Simulation summary

## Sc6Co2Pd in Immm, orthorhombic
r²SCAN results
energy of formation: -0.31 eV per atom

## Ca3Zn9Ga2 in Immm, orthorhombic
r²SCAN results
reflectance (450 nm): 69 %
reflectance (550 nm): 68 %
reflectance (633 nm): 68 %
reflectance (650 nm): 68 %

## Co5In in Cmmm, orthorhombic
r²SCAN results
plasma frequency: 6.42 eV
rms Fermi velocity: 4.88 ×10⁵ m/s
resistivity times mean free path: 8.86 ×10⁻¹⁶ Ω m²
lowest plasma frequency: 5.78 eV
highest plasma frequency: 6.74 eV
resistivity times mean free path along best axis: 7.74 ×10⁻¹⁶ Ω m²

## Au2GeS3 in Cmc21, orthorhombic
r2SCAN+rVV10 results
energy above hull: 49 meV/atom
cohesive energy: 3.67 eV/atom
density: 6.76 g/cm³
formation energy with spin-orbit coupling: -0.166 eV/atom

## ordered Y2Sn0.5Ge0.5Se in I-4m2, tetragonal
r2SCAN+rVV10 results
states at Fermi level with spin-orbit coupling: 0.14 per eV per atom

## Ca6Zn5In in Cmmm, orthorhombic
r²SCAN results
mean Bader basin volume (Ca): 15.5 Å³
mean Bader basin volume (Zn): 33.6 Å³
mean Bader basin volume (In): 40.4 Å³

## Sr3PdCu in P21/m, monoclinic
r²SCAN results
quadrupole coupling size (Cu): 19.0 MHz
highest NQR line (Cu): 9.62 MHz

## Nd3FeGaS7 in P63
r²SCAN results
elastic constant (C11): 102 GPa
elastic constant (C12): 41.0 GPa
elastic constant (C13): 48.9 GPa
elastic constant (C33): 82.2 GPa
elastic constant (C44): 34.2 GPa

## La2Zn3Ge in Pmm2, orthorhombic
r²SCAN results
elastic constant (C11): 77.5 GPa
elastic constant (C12): 59.5 GPa
elastic constant (C13): 42.4 GPa
elastic constant (C22): 112 GPa
elastic constant (C23): 42.4 GPa
elastic constant (C33): 130 GPa

## Y2Zn3Al in Cm, monoclinic
r²SCAN results
interband ε2 (3 eV): 12
interband ε2 (5 eV): 7.8

## Y2InSi in P21/m, monoclinic
r²SCAN results
colour CIELAB (L*): 71
colour CIELAB (a*): -2
colour CIELAB (b*): 0.00
colour CIELAB (C*): 2

## Na4CoO3 in Cc, monoclinic
r2SCAN+U results
net moment: 0.00 μB per atom

## TlMn3(BO3)4 in C2, monoclinic
r2SCAN+U results
effective density of valence states at 300 K: 1.1e+20 per cm³
distance to the next valence band of its spin: 0.37 eV
distance to the valence top of the other spin: 0.11 eV

## ordered Ba0.5Ca0.5Ag2 in P6/mmm, hexagonal
r²SCAN results
electrons per atom (filled shells, Ba 5p): 6.0
band centre from the Fermi level (filled shells, Ba 5p): -14.25 eV
electrons per atom (filled shells, Ag 4d): 9.9
band centre from the Fermi level (filled shells, Ag 4d): -4.92 eV

## CsK2CrO4 in I-42m
r2SCAN+U shifted to the HSE06 gap results
theoretical onset above band gap: 0.31 eV
onset of direct absorption at 10 per μm: 4.96 eV
direct absorption at 589 nm: 0.00 per μm
efficiency of an ideal solar cell 0.5 μm thick by direct absorption: 1.9 %

## Cs4CuAuP2 in C2/m
r2SCAN+rVV10 results
quadrupole coupling size (Cu): 55.1 MHz
highest NQR line (Cu): 27.6 MHz
field gradient Vzz (P): 3.33 ×10²¹ V/m²
field gradient's asymmetry (P): 0.18